Computed values

Q: What does r2SCAN+rVV10 give for the band of the bend of OH bonded to two Zr (the higher in wavenumber of 2 such; one mode per cell) at the reacting site before the step O-HfCl3* + H2O → O-HfCl2(OH)* + HCl (earlier: HfCl4 binds at O-H and loses Cl as HCl) on hydroxylated monoclinic ZrO2(-111) (bridging OH density 4.5 nm⁻²) (1.3 nm² supercell) (remark: such values missed their lab check in r2SCAN+rVV10)?
A: The harmonic vibrational wavenumber ν̃ is 797 cm⁻¹ and the harmonic wavenumber with deuterium substituted for hydrogen is 598 cm⁻¹.

Task: estimate the rev-vdW-DF2 result for SiH2I adsorbed on the N(CH3)2-precovered Si-terminated Mo3Si(110) surface (3.7 N(CH3)2/nm²) (1.35 nm² surface supercell) (remark: the search may have missed a lower arrangement of the layer).
Answer: shortest Si–Mo bond length between adsorbate and surface 2.50 Å, shortest silicon-silicon bond from adsorbate to surface 2.61 Å, shortest H–Mo bond length between adsorbate and surface 1.87 Å, longest Si–H bond in the adsorbed species 1.65 Å and internal Si-I bond length of the adsorbate 2.62 Å

Task: estimate the r2SCAN-D4//ωB97X-D3(BJ) result for gaseous RhH(O)(CO)3 (remark: a species has a lower, rearranged form).
Answer: singlet–triplet gap (ET − ES) 48.5 kJ/mol

Q: What does r2SCAN give for one He atom captured by the Ti monovacancy in TiC (Fm-3m, No. 225) (He coordinated by 5 Ti and 14 C, host C displaced from the lattice sites)?
A: The d_min(He-Ti) is 2.35 Å, the d_min(He-C) is 2.44 Å, the off-centre distance of helium from the closest ideal carbon site (vacated) is 0.01 Å and the distance from He to the nearest Ti vacancy is 2.2 Å.

Q: What does spin-polarized r2SCAN+rVV10 on geometries relaxed without spin give for a ferroelectric o-phase (Pca21) Hf0.5Zr0.5O2 (001) layer between two grounded Ta-terminated TaN (111) contacts (8 cation planes thick, ordered alloy, rock-salt TaN strained to fit the film, abrupt single-domain model, polarization counted from cubic fluorite, with 1 O added for each outermost cation at its top interface, polarized away from the top interface) (remark: not checked against measurements; an electrode reconstructed in the reference capacitor; includes any change in the interface's reconstruction)?
A: The uncorrected oxygen incorporation energy at the stoichiometric interface with respect to O2 at 0 K is -5.11 eV per O added.

Task: estimate the PBEsol on r2SCAN+rVV10 geometries result for an isolated slab with 6 metal-atom layers built from bulk ferroelectric Pca21 HfO2 in the (100) orientation (polar c axis, 1×2 surface cell (51 Å²), unpassivated, 1 Ca_Hf + 1 V_O per cell, Ca in the surface cation layer) (remark: the same calculation in r2SCAN+rVV10 missed its lab check; the doped film is only metastable; the doped film is only metastable with the dopants in the middle; includes a rearrangement of a face with the dopants in the middle).
Answer: segregation energy of Ca from the film's middle, negative if favorable -1.375 eV per Ca

Task: estimate the r2SCAN+rVV10 result for wurtzite GaN with Li on 8.33% of the cation sites and Ti on 16.7% of the cation sites (stress-free, one quasi-random Ga36Ti8Li4N48 cell).
Answer: effective coordination of N atoms 3.9 and mean bond distance of N to its bonded neighbours 1.946 Å

Task: estimate the r2SCAN result for an O atom (bonded to 1 In and 2 Zn; to 1 In, 1 Ga and 2 Zn without the defect; 2.81 Å from the defect) at an O vacancy holding one H (charge -1; as H on metal; the missing O was bonded to 1 In, 1 Ga and 1 Zn; nearest metals Ga at 1.8 Å, Zn at 2.5 Å, In at 2.6 Å, Zn at 3.0 Å and In at 3.5 Å) in amorphous 4:2:3 indium-gallium-zinc oxide (remark: not checked against measurements; a learned potential made the glass; it may ionize in a larger cell; metals trap two of the electrons, and in HSE06 such forms are almost never as stable as charge +1; without the cell's charged background, about 0.2 eV higher per unit of positive charge; with the core hole its sign may differ).
Answer: initial-state O 1s binding energy relative to the average for oxygen in the defect-free film -0.51 eV and O 1s binding energy shift in the initial-state approximation, relative to the same atom without the defect 0.06 eV

Task: estimate the BEEF-vdW on rescaled rev-vdW-DF2 geometries result for a substitutional H atom in the top layer of Ru(0001) (vacancy formation included, H at the side of the vacancy) (remark: the same calculation in rev-vdW-DF2 missed its lab check on pure metals).
Answer: E_f(H_Ru) with μ_H = ½ E(H2, g) and μ_Ru from bulk Ru 0.98 eV and E_seg (vs. equivalent site 4.2 Å deep, negative when this site is preferred) -1.70 eV

Task: estimate the HSE06 result for Sc_Be in wurtzite BeO.
Answer: nearest-neighbour distance dNN of Sc (neighbour: O), charge +1 1.90 Å, off-centre displacement of the Sc atom at charge +1 0.12 Å, nearest-neighbour distance dNN of Sc (neighbour: O), charge 0 1.94 Å, off-centre displacement of the Sc atom at charge 0 0.21 Å, nearest-neighbour distance dNN of Sc (neighbour: O), charge -1 2.01 Å and off-centre displacement of the Sc atom at charge -1 0.35 Å

Task: estimate the harmonic transition-state theory on RPBE//rev-vdW-DF2 result for the reaction SiH4* → SiH3* + H* on Si-terminated CoSi2(111) precovered with 2.7 Me-amd per nm² (1.49 nm² cell, Me-amd: N,N'-dimethylacetamidinate) (remark: the layer has a lower arrangement that the search missed; counts from the reactant's rearranged layer).
Answer: log10 of the reactive sticking probability at 300 °C, assuming no blocking by the layer -15.5

Q: What does r2SCAN give for a Ga atom (bonded to 4 O; 3.74 Å from the defect) at an O vacancy holding one H (charge +1; as H on metal; the missing O was bonded to 3 Ga; nearest metals Ga at 1.8 Å, Ga at 2.1 Å, Ga at 2.9 Å, Ga at 3.1 Å and Ga at 3.7 Å) in amorphous Ga-Zn oxide (Ga:Zn = 5:1) (remark: such values missed their lab check; a learned potential made the glass; includes a lasting rearrangement of the glass)?
A: The ⁷¹Ga quadrupolar coupling constant C_Q is 8.0 MHz and the quadrupole asymmetry parameter η is 0.84.

Q: What does rev-vdW-DF2 give for SiH3CH3(ads) → SiH2CH3(ads) + H(ads) on Si-terminated TaSi2(10-12), CH3O-precovered at 7.9 nm⁻² (1.53 nm² surface supercell) (remark: this method missed its lab check on clean surfaces' barriers; the surface itself rearranges; the layer rearranges into a lower form than its reference; an adsorbed state may be short-lived; it may split as it lands; the layer has a lower arrangement that the search missed; counts from the reactant's rearranged layer; the top may be too high, as its layer is in a higher form than the reactant's; the search may have missed a lower arrangement of the layer; may include a further rebuilding of the surface; the barrier may be far too high, as the top wasn't joined to the reactant; no saddle, as the path falls straight to the products)?
A: The forward barrier on the proposed reaction coordinate, measured from the adsorbed reactant is 0.37 eV.

Task: estimate the r2SCAN result for the Mg (01-12) surface (P6_3/mmc, No. 194) (slab with a stepped cut, 16.9 Å thick, in-plane periodicity 3.17 Å by 15.06 Å).
Answer: electron work function 3.74 eV
Experimentally, Mg (phase not stated) has a work function of 3.66 eV (polycrystal, not well substantiated, photoelectric).

Task: estimate the rev-vdW-DF2 result for Al_3 cluster on 1L-MoTe2 (lowest-energy structure found, unreacted with the surface) (remark: the same calculation in r2SCAN+rVV10 missed its lab check).
Answer: Eb = [n E_adatom/slab − E_cluster/slab − (n − 1) E_slab]/n 0.42 eV, binding energy of one atom to the rest of the adsorbed cluster, relative to an isolated adatom (positive if bound) 0.81 eV, per-atom energy with the bulk metal as zero 1.60 eV and per-atom atomisation energy of the adsorbed cluster into gas-phase atoms, leaving the clean slab 1.75 eV

Task: estimate the r2SCAN result for F in an interstitial site at the Ru(0001)/tetragonal MoSi2(110) coincidence interface (energetically most stable site, one solute per 1.24 nm², matched 7:19 in surface cells, 4.2° rotated, Ru at 1.6% and 1.3% strain) (remark: an idealized interface, with no sites tried inside the Ru).
Answer: smallest F-Si spacing around the F solute 1.71 Å, smallest F-Mo spacing around the F solute 2.09 Å, q_Bader of the F solute -0.97 e and atomic volume of the F solute (Voronoi) 11.2 Å³